First-principles data

| formula | theory | remark | result |
|---|---|---|---|
| P6/mmm NbAu2(11-20) on Fm-3m MgS(100) | r2SCAN+rVV10 | this method failed a lab check: work of separation | work of separation W_sep 1.19 J/m2 |
| hexagonal rhenium(0001) with a fcc platinum(111) overlayer | r2SCAN+rVV10 | - | work of separation W_sep 5.97 J/m2; shortest nearest-neighbour distance across the interface 2.71 Å; work function difference (Pt minus Re) 0.763 eV |
| tetragonal copper indium diselenide (103) with a tetragonal xenon difluoride (110) overlayer | r2SCAN+rVV10 | - | work of separation W_sep 1.28 J/m2; shortest nearest-neighbour distance across the interface 1.78 Å; interfacial dipole energy 0.664 eV |
| Rh(111) on Sr-ended SrHfO3(010) (orthorhombic perovskite structure) | r2SCAN+rVV10 | this method failed a lab check: a work of adhesion's change between two substrates | work of separation W_sep 1.15 J/m2; work of adhesion (capped at twice the metal surface energy) 1.15 J/m2; contact angle θ 125 degrees |
| tetragonal lanthanum oxyfluoride (001) with a fcc gold(100) overlayer | r2SCAN+rVV10 | this method failed a lab check: work of separation | work of separation W_sep 0.569 J/m2 |
| antifluorite potassium sulfide (110) with a tetragonal copper indium diselenide (110) overlayer, lattice match 2 | r2SCAN+rVV10 | - | work of separation W_sep 0.691 J/m2; shortest nearest-neighbour distance across the interface 2.19 Å; interfacial dipole energy 2.05 eV |
| fcc gold(110) with a L12 HfIr3(110) overlayer, lattice match 4 | r2SCAN+rVV10 | - | work of separation W_sep 4.19 J/m2; shortest nearest-neighbour distance across the interface 2.76 Å; work function difference (HfIr3 minus Au) -0.857 eV |
| β-K2SO4(010) with a ferroelectric orthorhombic zirconia(110) overlayer | r2SCAN+rVV10 | - | work of separation W_sep 1.02 J/m2; shortest nearest-neighbour distance across the interface 2.23 Å; interfacial dipole energy 0.757 eV |
| cubic copper niobium selenide (110) with an orthorhombic phosphorus(010) overlayer | r2SCAN+rVV10 | - | work of separation W_sep 0.492 J/m2; shortest nearest-neighbour distance across the interface 2.24 Å; interfacial dipole energy -0.267 eV |
| orthorhombic calcium orthostannate (010) with a hexagonal zinc oxide (0001)A overlayer | r2SCAN+rVV10 | - | work of separation W_sep 2.03 J/m2; shortest nearest-neighbour distance across the interface 1.91 Å; interfacial dipole energy 0.462 eV |
| anti-ThCr2Si2-type Gd2BiO2(101) with a rhombohedral bismuth(0001) overlayer, lattice match 3 | r2SCAN+rVV10 | - | work of separation W_sep 0.542 J/m2; shortest nearest-neighbour distance across the interface 2.87 Å; work function difference (Bi minus Gd2BiO2) 2.03 eV |
| orthorhombic strontium zirconate (101) with a kesterite Cu2ZnGeTe4(001) overlayer | r2SCAN+rVV10 | - | work of separation W_sep 1.02 J/m2; shortest nearest-neighbour distance across the interface 1.85 Å; interfacial dipole energy 1.15 eV |
| I4/mmm TiAl3(001) on Fm-3m K2Se(111), fit 3 | r2SCAN+rVV10 | this method failed a lab check: work of separation | work of separation W_sep 0.346 J/m2 |
| perovskite lanthanum lutetium oxide (001) with a cubic rhodium silicide (110) overlayer, lattice match 2 | r2SCAN+rVV10 | this method failed a lab check: work of separation | work of separation W_sep 1.77 J/m2 |
| Fm-3m TiN(100) on P42/nmc HfO2(100) | r2SCAN+rVV10 | this method failed a lab check: work of separation | work of separation W_sep 1.46 J/m2 |
| orthorhombic palladium monogermanide (111) with a cubic yttrium hexaboride (110) overlayer | r2SCAN+rVV10 | - | work of separation W_sep 2.51 J/m2; shortest nearest-neighbour distance across the interface 2.05 Å; work function difference (YB6 minus PdGe) 0.773 eV |
| hexagonal ruthenium(0001) with a cubic V3Sn(111) overlayer | r2SCAN+rVV10 | - | work of separation W_sep 5.18 J/m2; shortest nearest-neighbour distance across the interface 2.35 Å; work function difference (V3Sn minus Ru) -1.11 eV |
| Fm-3m Al(111) on Fm-3m Cu(111), fit 2 | r2SCAN+rVV10 | - | work of separation W_sep 3.01 J/m2; shortest nearest-neighbour distance across the interface 2.36 Å; work function difference (Al minus Cu) -0.717 eV |
| cubic lanthanum phosphide (100) with a cubic gallium nitride (110) overlayer, lattice match 2 | r2SCAN+rVV10 | - | work of separation W_sep 1.86 J/m2; shortest nearest-neighbour distance across the interface 2.42 Å; interfacial dipole energy 1.14 eV |
| Pnnm InS(010) on P63mc MgTe(10-10) | r2SCAN+rVV10 | - | work of separation W_sep 0.709 J/m2; shortest nearest-neighbour distance across the interface 2.47 Å; interfacial dipole energy 0.123 eV |
| hexagonal tungsten carbide (11-20) with a cubic scandium trialuminide (111) overlayer, lattice match 2 | r2SCAN+rVV10 | - | work of separation W_sep 4.06 J/m2; shortest nearest-neighbour distance across the interface 2.13 Å; work function difference (ScAl3 minus WC) -0.438 eV |
| hexagonal tungsten carbide (10-10) with a cubic cobalt aluminide (110) overlayer | r2SCAN+rVV10 | - | work of separation W_sep 4.57 J/m2; shortest nearest-neighbour distance across the interface 1.89 Å; work function difference (CoAl minus WC) -0.462 eV |
| trigonal hafnium disulfide (0001) with a cubic LaRu2(111) overlayer | r2SCAN+rVV10 | this method failed a lab check: work of separation | work of separation W_sep 1.42 J/m2 |
| film of copper(001) on Sr-terminated strontium hafnate (101) | r2SCAN+rVV10 | this method failed a lab check: a work of adhesion's change between two substrates | work of separation W_sep 1.02 J/m2; work of adhesion (capped at twice the metal surface energy) 1.02 J/m2; contact angle θ 120 degrees |